First-principles data

V2Hf3Se9Te (P3m1, #156), neutral Te-on-vanadium antisite (next to 3 Se and 3 Te), 45-atom cell / rVV10 / mean outward shift of the defect site's first shell of neighbours 0.242 Å / largest shift of a host atom 0.312 Å
BaLa2Te4 (barium lanthanum telluride) (Cmcm, #63), neutral Ba vacancy, 28-atom cell / DFT-r2SCAN / mean outward shift of the defect site's first shell of neighbours -0.223 Å / largest shift of a host atom 1.034 Å
La6GeP2Te3 (P-1, #2), neutral Ge-on-P antisite, 36-atom cell / DFT-r2SCAN / mean outward shift of the defect site's first shell of neighbours 0.030 Å / largest shift of a host atom 0.034 Å
MgZnHfO4 (magnesium zinc hafnium oxide) (Imma, #74), neutral Zn-on-Mg antisite, 28-atom cell / DFT-r2SCAN / mean outward shift of the defect site's first shell of neighbours 0.030 Å / largest shift of a host atom 0.063 Å
CuAsSe (Pnma, #62), neutral Se vacancy, 24-atom cell / DFT-r2SCAN / mean outward shift of the defect site's first shell of neighbours 0.283 Å / largest shift of a host atom 0.512 Å
Rb2Zn3S4 (rubidium zinc sulfide) (Ibam, #72), neutral Zn vacancy (site 1 of 2), 36-atom cell / DFT-r2SCAN / mean outward shift of the defect site's first shell of neighbours -0.060 Å / largest shift of a host atom 0.227 Å
intermetallic Ta2Ru3IrAl2 (P4mm, #99), neutral Ta-on-Al antisite (next to 8 Ru), 32-atom cell / DFT-r2SCAN / mean outward shift of the defect site's first shell of neighbours 0.017 Å / largest shift of a host atom 0.074 Å
SiGe (P-1, #2), neutral Si vacancy (next to 3 Ge and 1 Si), 32-atom cell / DFT-PBEsol / mean outward shift of the defect site's first shell of neighbours -0.477 Å / largest shift of a host atom 1.106 Å
Y3Sc2InN6 (P2/m), neutral Sc-on-Y antisite (site 1 of 2), 24-atom cell / DFT-HSE06 / mean outward shift of the defect site's first shell of neighbours -0.060 Å / largest shift of a host atom 0.085 Å
intermetallic Sc2Rh4ZnGa (P4/mmm, #123), neutral Rh-on-Ga antisite, 32-atom cell / DFT-r2SCAN / mean outward shift of the defect site's first shell of neighbours 0.025 Å / largest shift of a host atom 0.027 Å
WTiMo2S8 (tungsten titanium molybdenum sulfide) (P3m1, #156), neutral S vacancy (site 7 of 8), 36-atom cell / r2SCAN+D3(BJ) / mean outward shift of the defect site's first shell of neighbours 0.003 Å / largest shift of a host atom 0.095 Å
intermetallic BaRhPtIn2 (P4/nmm, #129), neutral Ba vacancy, 30-atom cell / DFT-r2SCAN / mean outward shift of the defect site's first shell of neighbours -0.033 Å / largest shift of a host atom 0.220 Å
intermetallic Fe2CoPt2Ni3 (P4mm, #99), neutral Ni-on-Pt antisite, 32-atom cell / DFT-r2SCAN / mean outward shift of the defect site's first shell of neighbours -0.044 Å / largest shift of a host atom 0.064 Å
CuAgIrY3Mg3 (P3, #143), neutral Ir-on-Mg antisite, 27-atom cell / DFT-r2SCAN / mean outward shift of the defect site's first shell of neighbours -0.086 Å / largest shift of a host atom 0.238 Å
intermetallic TaCo2Ni (P4/mmm, #123), neutral Co vacancy, 32-atom cell / DFT-r2SCAN / mean outward shift of the defect site's first shell of neighbours -0.009 Å / largest shift of a host atom 0.079 Å
CdHgZnS3 (cadmium mercury zinc sulfide) (P1, #1), neutral S vacancy (site 2 of 4), 24-atom cell / rev-vdW-DF2 / mean outward shift of the defect site's first shell of neighbours -0.248 Å / largest shift of a host atom 1.640 Å